Calculated properties

Ti2CrPt2CuAl2 (P-4m2)
functional: DFT-r2SCAN
incompressibility: 186 GPa

Au1 Zn1 Zr2 (P4/mmm)
functional: DFT-r2SCAN
incompressibility: 121 GPa

Ge1 In1 Pd4 Pt1 (P4/mmm)
functional: DFT-r2SCAN
incompressibility: 170 GPa

Ga2 La1 Pt1 Ru1 (P4/nmm)
functional: DFT-r2SCAN
incompressibility: 122 GPa

Hf4FeRu3 (Pmmm)
functional: DFT-r2SCAN
incompressibility: 195 GPa

Ge1 Ir1 Y1 (Pnma)
functional: DFT-r2SCAN
incompressibility: 144 GPa

grandidierite MgAl$_{3}$SiO$_{6}$(BO$_{3}$)
functional: DFT-r2SCAN
incompressibility: 154 GPa

In1 K1 S2 (C2/c)
functional: r2SCAN+rVV10
incompressibility: 29 GPa

Cl14 Fe1 Zr6 (Cmce)
functional: r2SCAN+rVV10
incompressibility: 25 GPa

V5Mo4Mn (P4/mmm)
functional: DFT-r2SCAN
incompressibility: 188 GPa

Ag1 Pd4 Sn3 Sr2 (P$\bar{4}$m2)
functional: DFT-r2SCAN
incompressibility: 81 GPa

Ag2 O11 Ta4 (R$\bar{3}$c)
functional: DFT-r2SCAN
incompressibility: 187 GPa